Computed values

At the LDA+U level, a two-dimensional structure of FeCl3 shows an IP of 7.74 eV.
According to DFT-r2SCAN, a sheet of SnS2 (+3% biaxial strain in its plane) has an IP of 7.32 eV.